Simulation summary

1. anatase TiO2 (I41/amd), +0.5% uniaxial strain along [110]: r2SCAN mean transverse strain -0.208 %
2. 9R-BaRuO3, -0.8% uniaxial strain along [0001]: r2SCAN mean transverse strain 0.211 %
3. Mg5Se2Te3 (I-4m2), -1.6% uniaxial strain along [001]: r2SCAN mean transverse strain 0.640 %
4. Ga7AlS8 (P3m1), +0.5% uniaxial strain along [11-20]: r2SCAN+D3(BJ) mean transverse strain -0.114 %
5. LuIr (P63/mmc), +1.2% uniaxial strain along [0001]: r2SCAN mean transverse strain -0.644 %
6. Hg5Se2Te3 (R3m), +0.75% uniaxial strain along [1-100]: r2SCAN mean transverse strain -0.277 %
7. MnZn2CoSe4 (P-42m), +0.75% uniaxial strain along [001]: HSE06 mean transverse strain -0.156 %
8. LaAgOSe (P4/nmm), +2% uniaxial strain along [001]: r2SCAN mean transverse strain -0.487 %
9. BiTeS (C2/m), +3.6% uniaxial strain along [010]: PBEsol mean transverse strain -1.120 %
10. BaSnF6 (R-3m), +2% uniaxial strain along [11-20]: r2SCAN mean transverse strain -0.506 %
11. HfO2 (P42/nmc), +4.5% uniaxial strain along [001]: HSE06 mean transverse strain -0.370 %
12. SrTe (P63/mmc), +2.4% uniaxial strain along [11-20]: r2SCAN mean transverse strain -0.642 %